DFT results

Crystal, Case, Functional, Remark, Result
reaction Sc(Me-amd)Cp2* → Sc(Me-amd)(Cp)* + (Cp)* on Al/Sc-terminated Al3Sc(111) precovered with 2.5 CH3CH(CH2)CH3 per nm², "2.03 nm² cell, Me-amd: N,N'-dimethylacetamidinate", harmonic transition-state theory on optB88-vdW//rev-vdW-DF2, "the same calculation in rev-vdW-DF2 missed its lab check on clean surfaces' barriers; the barrier may be far too high, as the path may not begin at the reactant's lowest pose; the barrier may be far too high, as the top wasn't joined to the reactant; any barrier to entering the layer is left out; no saddle, as the path falls straight to the products; may be too fast, as any rise to the separated fragments isn't counted", "log₁₀ of the reaction probability per gas-surface collision at 300 °C, without blocking by the layer -4.4"
MoCl₄(ads) → MoCl₃(ads) + Cl(ads) on Mo(321) at a Si precoverage of 5.4 nm⁻², 1.11 nm² cell, harmonic transition-state theory on r²SCAN+rVV10//rev-vdW-DF2, "the same calculation in rev-vdW-DF2 missed its lab check on clean surfaces' barriers; may be too fast, as any rise to the separated fragments isn't counted", common logarithm of the reaction probability per molecule striking the surface from the gas at 300 °C 0.0
the reaction N2O* → N2* + O* on Ir(111) precovered with 3.1 acac per nm², "1.61 nm² cell, acac: acetylacetonate", harmonic transition-state theory on rev-vdW-DF2, this method missed its lab check on clean surfaces' barriers; the layer has a lower arrangement that the search missed; the search may have missed a lower arrangement of the layer, "log₁₀ of the reaction probability per gas-surface collision at 300 °C, without blocking by the layer 0.0"
"SiHCl₃* ⟶ SiHCl₂* + Cl* on a 10.1 nm⁻² F-precovered, Si-terminated RhSi(011) surface (MnP type, b < a < c)", 1.58 nm² cell, harmonic transition-state theory on optB88-vdW//rev-vdW-DF2, "the same calculation in rev-vdW-DF2 missed its lab check on clean surfaces' barriers; the layer has a lower arrangement that the search missed; the surface itself rearranges; counts from the reactant's rearranged layer; the top may be too high, as its layer is in a higher form than the reactant's; may include a further rebuilding of the surface", "log₁₀ of the reaction probability per gas-surface collision at 300 °C, without blocking by the layer -17.0"
"SiHCl₃* → SiHCl₂* + Cl* on NbSi₂(101̄2), Si-terminated, 3.9 CH₃O nm⁻² precoverage", 1.53 nm² cell, harmonic transition-state theory on RPBE//rev-vdW-DF2, "the path may rise further; only an estimate, as no saddle converged; may be too fast, as any rise to the separated fragments isn't counted", "log₁₀ of the reaction probability per gas-surface collision at 300 °C, without blocking by the layer -12.4"
reaction SiH3N(CH3)2* → N(CH3)2* + SiH3* on Si-terminated IrSi(011) (axes b < a < c) precovered with 2.5 CH2CHCH2 per nm², 1.57 nm² cell, harmonic transition-state theory on rev-vdW-DF2, "this method missed its lab check on clean surfaces' barriers; the layer rearranges into a higher form than its reference, and a lower one may exist; the path may rise further; any barrier to entering the layer is left out; only an estimate, as no saddle converged; may be too fast, as any rise to the separated fragments isn't counted", "log₁₀ of the reaction probability per gas-surface collision at 300 °C, without blocking by the layer -5.9"
the reaction Ni(CH2CHCH2)(Cp)* → Ni(CH2CHCH2)* + (Cp)* on Ni-terminated δ-Ni2Si(100) (axes b < a < c) precovered with 13.4 Si per nm², 1.05 nm² cell, harmonic transition-state theory on optB88-vdW//rev-vdW-DF2, "the same calculation in rev-vdW-DF2 missed its lab check on clean surfaces' barriers; DFT didn't follow the whole path; may be too fast, as any rise to the separated fragments isn't counted", common logarithm of the reaction probability per molecule striking the surface from the gas at 300 °C 0.0
Al(C₂H₅)₂Cl* → Al(C₂H₅)₂* + Cl* on Al/Ir-terminated IrAl(110), -, harmonic transition-state theory on RPBE//rev-vdW-DF2, -, common logarithm of the reaction probability per molecule striking the surface from the gas at 300 °C -2.7
reaction Rh(C2H4)2(Cp)* → Rh(C2H4)2* + (Cp)* on Rh(111) precovered with 1.9 (Cp) per nm², 1.57 nm² cell, harmonic transition-state theory on rev-vdW-DF2, "this method missed its lab check on clean surfaces' barriers; any barrier to entering the layer is left out; only an estimate, as no saddle converged; may be too fast, as any rise to the separated fragments isn't counted", "log₁₀ of the reaction probability per gas-surface collision at 300 °C, without blocking by the layer -2.8"
reaction SiH4* → SiH3* + H* on Si-terminated CoSi2(111) precovered with 2.7 Me-amd per nm², "1.49 nm² cell, Me-amd: N,N'-dimethylacetamidinate", harmonic transition-state theory on RPBE//rev-vdW-DF2, the layer has a lower arrangement that the search missed; counts from the reactant's rearranged layer, "log₁₀ of the reaction probability per gas-surface collision at 300 °C, without blocking by the layer -15.5"
reaction NiCp(NO)* → Ni(NO)* + (Cp)* on Al/Ni-terminated NiAl(110) precovered with 22.4 Ni per nm², 0.94 nm² cell, harmonic transition-state theory on r²SCAN+rVV10//rev-vdW-DF2, "the same calculation in rev-vdW-DF2 missed its lab check on clean surfaces' barriers; the surface itself rearranges; may include the slab's own magnetism; the layer rearranges into a higher form than its reference, and a lower one may exist; only an estimate, as no saddle converged; may be too fast, as any rise to the separated fragments isn't counted", common logarithm of the reaction probability per molecule striking the surface from the gas at 300 °C 0.0
reaction Ru(CH3)Cp(CO)2* → Ru(cyclo[CCHCHCHCH])(CH3)(CO)2* + H* on Ru(0001) precovered with 10.1 O per nm², 1.59 nm² cell, harmonic transition-state theory on rev-vdW-DF2, "this method missed its lab check on clean surfaces' barriers; any barrier to entering the layer is left out; may be too fast, as any rise to the separated fragments isn't counted", "log₁₀ of the reaction probability per gas-surface collision at 300 °C, without blocking by the layer -4.7"